Calculated properties

1. polar orthorhombic (Pca21) ZrO2 with Mg on 3.12% of the cation sites and Ta on 6.25% of the cation sites, stress-free, one quasi-random Zr29Ta2MgO64 cell, single domain, axis 1 the long one and 3 along the polarization as counted from fluorite: r²SCAN+rVV10 (remark: not checked against measurements) e<sub>33</sub> -1.68 C/m2, e<sub>31</sub> -1.86 C/m2, e<sub>32</sub> -1.91 C/m2, e<sub>15</sub> -0.28 C/m2, e<sub>24</sub> 0.73 C/m2
2. polar orthorhombic (Pca21) HfO2 with La on 6.25% of the cation sites, Al on 6.25% of the cation sites and compensating vacancies on 3.12% of the O sites, stress-free, one quasi-random Hf28La2Al2O62 cell, single domain, axis 1 the long one and 3 along the polarization as counted from fluorite: HSE06 (remark: not checked against measurements; the polar phase is strongly distorted) e<sub>33</sub> -1.66 C/m2, e<sub>31</sub> -1.96 C/m2, e<sub>32</sub> -1.60 C/m2, e<sub>15</sub> -0.25 C/m2, e<sub>24</sub> 0.65 C/m2
3. Ti-doped polar orthorhombic Hf<sub>0.5</sub>Zr<sub>0.5</sub>O<sub>2</sub> (Pca2₁) with Ti on 9.38% of cation sites, stress-free, one quasi-random Zr15Hf14Ti3O64 cell, single domain, axis 1 the long one and 3 along the polarization as counted from fluorite: HSE06 (remark: not checked against measurements) e<sub>33</sub> -1.73 C/m2, e<sub>31</sub> -3.09 C/m2, e<sub>32</sub> -1.97 C/m2, e<sub>15</sub> -0.60 C/m2, e<sub>24</sub> 0.59 C/m2
4. ZrO<sub>2</sub> (polar orthorhombic Pca2₁) doped with Al on 18.8% of the cation sublattice and charge-balanced by vacancies on 4.69% of O sites, stress-free, one quasi-random Zr26Al6O61 cell, single domain, axis 1 the long one and 3 along the polarization as counted from fluorite: r²SCAN+rVV10 (remark: not checked against measurements; the polar phase is strongly distorted; functionals disagree widely) e<sub>33</sub> -0.57 C/m2
5. Gd–Ce co-doped polar o-phase ZrO<sub>2</sub> (Pca2_1) with Gd on 6.25% and Ce on 3.12% of cation sites, compensated by vacancies on 1.56% of O sites, stress-free, one quasi-random Zr29Gd2CeO63 cell, single domain, axis 1 the long one and 3 along the polarization as counted from fluorite: LDA (remark: not checked against measurements) e<sub>33</sub> -1.56 C/m2, e<sub>31</sub> -0.47 C/m2, e<sub>32</sub> -1.60 C/m2, e<sub>15</sub> 0.00 C/m2, e<sub>24</sub> 0.83 C/m2
6. wurtzite AlN with 8.33% Ca and 8.33% Ti on the cation sublattice, (0001) film at -3% biaxial strain, one quasi-random Al40Ca4Ti4N48 cell, single domain: r²SCAN+rVV10 (remark: not checked against measurements) e<sub>33</sub> 1.04 C/m2, e<sub>31</sub> -0.67 C/m2, e<sub>15</sub> -0.55 C/m2, effective piezoelectric stress coefficient e<sub>31</sub>,f of a clamped film -1.02 C/m2
7. wurtzite AlN with 8.33% Be and 8.33% Ge on the cation sublattice, stress-free, one quasi-random Al40Be4Ge4N48 cell, single domain: LDA (remark: not checked against measurements) e<sub>33</sub> 1.56 C/m2, e<sub>31</sub> -0.62 C/m2, e<sub>15</sub> -0.33 C/m2, effective piezoelectric stress coefficient e<sub>31</sub>,f of a clamped film -1.09 C/m2
8. wurtzite Al0.83Sc0.17N with Ga on 33.3% of the cation sites, stress-free, one quasi-random Al24Ga16Sc8N48 cell, single domain: HSE06 (remark: not checked against measurements) e<sub>33</sub> 1.57 C/m2, e<sub>31</sub> -0.59 C/m2, e<sub>15</sub> -0.30 C/m2, effective piezoelectric stress coefficient e<sub>31</sub>,f of a clamped film -1.20 C/m2
9. hexagonal wurtzite AlN containing lanthanum on 25% of cation sites, arranged as whole columns along [0001], stress-free, Al36La12N48 cell, single domain: r²SCAN+rVV10 (remark: not checked against measurements) e<sub>33</sub> 0.79 C/m2, e<sub>31</sub> -0.39 C/m2, e<sub>15</sub> -0.52 C/m2, effective piezoelectric stress coefficient e<sub>31</sub>,f of a clamped film -0.58 C/m2
10. Hf<sub>0.5</sub>Zr<sub>0.5</sub>O<sub>2</sub> (polar orthorhombic Pca2₁) doped with Ga on 12.5% of the cation sublattice and charge-balanced by vacancies on 3.12% of O sites, (111) film at 0% biaxial strain, one quasi-random Hf14Zr14Ga4O62 cell, single domain, axis 1 the long one and 3 along the polarization as counted from fluorite: PBEsol (remark: not checked against measurements) e<sub>33</sub> -1.29 C/m2, e<sub>31</sub> -1.44 C/m2, e<sub>32</sub> -1.60 C/m2, e<sub>15</sub> -0.11 C/m2, e<sub>24</sub> 0.61 C/m2
11. polar orthorhombic (Pca21) HfO<sub>2</sub> with 6.25% Ce on the cation sites, the dopants filling adjacent cation planes in turn, normal to the b axis, stress-free, Hf30Ce2O64 cell, single domain, axis 1 the long one and 3 along the polarization as counted from fluorite: PBEsol (remark: not checked against measurements) e<sub>33</sub> -1.50 C/m2, e<sub>31</sub> -1.52 C/m2, e<sub>32</sub> -1.43 C/m2, e<sub>15</sub> -0.20 C/m2, e<sub>24</sub> 0.67 C/m2
12. HfO<sub>2</sub> in the polar orthorhombic Pca2_1 structure with Mo replacing 6.25% of the cations and 3.12% of the cation sites left empty for charge compensation, stress-free, one quasi-random Hf29Mo2O64 cell, single domain, axis 1 the long one and 3 along the polarization as counted from fluorite: PBEsol (remark: not checked against measurements) e<sub>33</sub> -1.50 C/m2, e<sub>31</sub> -2.25 C/m2, e<sub>32</sub> -1.60 C/m2, e<sub>15</sub> -0.31 C/m2, e<sub>24</sub> 0.58 C/m2